{"compound": "fluorine-passivated Si(100)-2×1 surface with one fluorine atom on each dimer atom", "system": "etch step (*Si)2(*SiF)SiF + NF3(g) → (*Si)(*SiF)SiF2 + *Si(NF2) (NF3 breaking the Si-Si back bond), 1.18 nm² cell", "method": "RPBE//r2SCAN+rVV10", "remark": "not checked against measurements; other bonds change too", "product energy relative to the separated reactants [eV]": -0.66}
{"compound": "reaction Zr(MeCp)2(CH3)* → Zr(MeCp)(CH3)* + (MeCp)* on Al-terminated D023-ZrAl3(110)", "method": "optB88-vdW//rev-vdW-DF2", "remark": "this method puts whole depositions too far uphill", "ΔE_rxn (species adsorbed separately) [eV]": -0.29}
{"compound": "reaction Ir(C2H4)2(Cp)* + H* → Ir(C2H4)2* + CpH* on Ir(100)", "method": "optB88-vdW//rev-vdW-DF2", "remark": "this method puts whole depositions too far uphill; a bond is so stretched that an adsorbate may be little more than its pieces", "ΔE_rxn (species adsorbed separately) [eV]": -3.39}
{"compound": "α-cristobalite SiO2(101) slab with 4.9 single Si–OH groups per square nanometer of surface", "system": "reaction Ga-O-H* + SiH(NMe2)3 → Ga-O-SiH(NMe2)2* + HNMe2 (next cycle's ligand exchange; following O-H* + GaMe3 → O-GaMe2* + CH4 and then O-GaMe2* + H2O → O-GaMe(OH)* + CH4 and then O-GaMe(OH)* + H2O → O-Ga(OH)2* + CH4; the grafted Ga is bonded to one O and one OH of the surface), 1.63 nm² cell", "method": "r2SCAN+rVV10", "remark": "not checked against measurements; the starting surface has a lower form", "overall reaction energy ΔE (isolated reactants → isolated products) [eV]": -1.29, "ΔE_rxn (separated reactants → separated products, best site found) [eV]": -1.35}
{"compound": "reaction Hf(N(CH3)2)4(NH)* + H* → Hf(N(CH3)2)3(NH)* + HN(CH3)2* on Hf/N-terminated HfN(100)", "method": "r2SCAN+rVV10//rev-vdW-DF2", "remark": "this method puts whole depositions too far uphill", "ΔE_rxn (species adsorbed separately) [eV]": 0.50}
{"compound": "elementary step Rh(CH2CHCH)* + * → Rh* + CH2CHCH* on Rh(100)", "method": "RPBE//rev-vdW-DF2", "remark": "this method puts whole depositions too far uphill", "ΔE_rxn (species adsorbed separately) [eV]": 0.06}
{"compound": "bond scission in adsorbed C2H5 yielding C2H4* + H* on the Si/Ti-terminated (131) plane of the C54 polymorph of TiSi2 (Miller indices for a < b < c)", "method": "rev-vdW-DF2", "remark": "not checked against measurements", "ΔE_rxn (species adsorbed separately) [eV]": 0.14}
{"compound": "MoO2(CH3)I* + H* -> MoO2I* + CH4* on Mo (111)", "method": "RPBE//rev-vdW-DF2", "remark": "this method puts whole depositions too far uphill; a pose with a barely broken bond is lower", "ΔE_rxn (species adsorbed separately) [eV]": -0.33}
{"compound": "GeS2 in non-crystalline form", "system": "reaction S-S + CH3OH → S-OCH3 + H-S of one molecule with one S-S bond, at one 2.06 Å bond picked for a low transition state, with the attacked S bonded to 1 S and 1 Ge, and the leaving S to 1 S and 1 Ge at an angle of 93° to the bond", "method": "PBE0-D3(BJ) on r2SCAN+rVV10 geometries", "remark": "the same calculation in r2SCAN+rVV10 missed its lab check on reaction energies; a learned potential made the glass", "overall reaction energy from the free gas molecule and guest-free glass to the product (negative if downhill) [eV]": 0.78}
{"compound": "CHCHNCH* → CHCHN* + CH* on Al-terminated NiAl(100)", "method": "rev-vdW-DF2", "remark": "not checked against measurements", "ΔE_rxn (species adsorbed separately) [eV]": -1.15}
{"compound": "hydroxylated wurtzite ZnO(10-10), with 3.0 terminal OH, 3.0 bridging OH and 3.0 H2O per nm²", "system": "reaction O-H* + Si2Cl6 → O-Si(SiCl3)Cl2* + HCl (first ligand exchange; SiCl3 = trichlorosilyl), 1.34 nm² cell", "method": "ωB97M-V//r2SCAN+rVV10", "remark": "not checked against measurements", "reaction energy ΔE, separated reactants → separated products [eV]": -0.99, "reaction energy excluding product desorption (separated reactants to adsorbed products) [eV]": -1.17, "desorption energy of the volatile product [eV]": 0.18}
{"compound": "Pt(CH2CHCH2)2(a) → Pt(CH2CHCH2)(CH2CHCH)(a) + H(a) on the Pt(111) facet", "method": "RPBE//rev-vdW-DF2", "remark": "this method puts whole depositions too far uphill", "ΔE_rxn (species adsorbed separately) [eV]": 0.11}
{"compound": "otherwise H-covered diamond(111)", "system": "reaction PH2* → PH* + H* (decomposition of an adsorbed fragment; the group's H moves to a surface C atom that is two bonds from its site) at two neighbouring top atoms (C-PH2 and bare C), 0.88 nm² cell", "method": "HSE06-D3(BJ)//r2SCAN+rVV10", "remark": "not checked against measurements", "reaction energy [eV]": -0.84}
{"compound": "P-doped silica glass (PSG, atomic P/Si = 1/8, Si32P4O74 supercell)", "system": "reaction P-O + H2S → P-SH + H-O of one molecule with one P-O bond, mean over 3 typical bonds", "method": "r2SCAN on r2SCAN+rVV10 geometries", "remark": "the same calculation in r2SCAN+rVV10 missed its lab check on reaction energies; the glass is a bond-switching model", "overall reaction energy from the free gas molecule and guest-free glass to the product (negative if downhill) [eV]": 1.27}
{"compound": "MoO2Br2* + SiI3* → MoO2Br* + SiBrI3* on Mo5Si3(110) (Si termination)", "method": "rev-vdW-DF2", "remark": "this method puts whole depositions too far uphill", "ΔE_rxn (species adsorbed separately) [eV]": -0.34}
{"compound": "a-C:H with 36 at.% H (modeled as C96H54)", "system": "reaction C-C + HBr → C-Br + H-C of one molecule with one C-C bond, at one 1.58 Å bond picked for a low transition state, with the attacked C bonded to 4 C, and the leaving C to 1 H and 2 C at angles of 110° and 125° to the bond", "method": "r2SCAN on r2SCAN+rVV10 geometries", "remark": "the same calculation in r2SCAN+rVV10 missed its lab check on reaction energies; the glass is a bond-switching model", "overall reaction energy from the free gas molecule and guest-free glass to the product (negative if downhill) [eV]": 0.59}
{"compound": "hydroxylated monoclinic HfO2(-111) surface bearing 2.3 terminal OH and 2.3 bridging OH per nm²", "system": "reaction O-H* + AlBr3 → O-AlBr2* + HBr (first ligand exchange), 1.31 nm² cell", "method": "r2SCAN+rVV10", "remark": "not checked against measurements; other bonds change too", "overall reaction energy ΔE (isolated reactants → isolated products) [eV]": -2.07}
{"compound": "clean GaP(110) surface", "system": "etch step COF2(g) → COF (on 1 P) + F (on 1 Ga) (COF2 breaking its C-F bond), 1.25 nm² cell", "method": "r2SCAN+rVV10", "remark": "not checked against measurements", "reaction energy relative to the separated reactants [eV]": -1.29}
{"compound": "(110) ZnF2 with one additional ZnF2 unit", "system": "ligand transfer F* + TiCl4 → Cl* + TiFCl3, which hands Cl to the added Zn atom (originally bonded to 5 F), 1.65 nm² cell", "method": "HSE06-D3(BJ)//r2SCAN+rVV10", "remark": "not checked against measurements; the product has a lower form", "ΔEr from the lowest-energy bound state found to the separated products [eV]": 1.61}
{"compound": "the reaction Al(acac)Cl2* → AlCl2* + acac* on Al/Cu-terminated θ-CuAl2(101)", "system": "acac: acetylacetonate", "method": "rev-vdW-DF2", "remark": "this method puts whole depositions too far uphill", "ΔE_rxn (species adsorbed separately) [eV]": 0.37}
{"compound": "decomposition of adsorbed cyclo[C(CH3)CH2CH2CH2CH2] into the adsorbates cyclo[C(CH3)CH2CH2CH2CH] and H on ScSi(010) terminated by Sc and Si (unit cell with c < a < b)", "method": "optB88-vdW//rev-vdW-DF2", "remark": "not checked against measurements", "ΔE_rxn (species adsorbed separately) [eV]": 0.17}
{"compound": "silicon-rich amorphous SiN:H network in which H makes up 13% of the atoms (Si52N56H16 cell)", "system": "reaction Si-Si + H2 → Si-H + H-Si of one molecule with one Si-Si bond, mean over 3 typical bonds", "method": "PBE0-D3(BJ) on r2SCAN+rVV10 geometries", "remark": "the same calculation in r2SCAN+rVV10 missed its lab check on reaction energies; the glass is a bond-switching model", "overall reaction energy from the free gas molecule and guest-free glass to the product (negative if downhill) [eV]": 0.02}
{"compound": "amorphous GeO2", "system": "reaction Ge-O + HCl → Ge-Cl + H-O of one molecule with one Ge-O bond, at one 1.75 Å bond picked for a low transition state, with the attacked Ge bonded to 4 O, and the leaving O to 2 Ge at an angle of 119° to the bond", "method": "PBE0-D3(BJ) on r2SCAN+rVV10 geometries", "remark": "the same calculation in r2SCAN+rVV10 missed its lab check on reaction energies; a learned potential made the glass", "overall reaction energy from the free gas molecule and guest-free glass to the product (negative if downhill) [eV]": -0.34}
{"compound": "formation of HCO* and OH* from HCOOH* on ruthenium (10-15) precovered with CO at an areal density of 8.9 × 10¹⁴ cm⁻²", "system": "1.35 nm² cell", "method": "r2SCAN+rVV10//rev-vdW-DF2", "remark": "not checked against measurements; the layer rearranges into a higher form than its reference, and a lower one may exist; the search may have missed a lower arrangement of the layer", "ΔE_rxn (species adsorbed separately) [eV]": -0.51}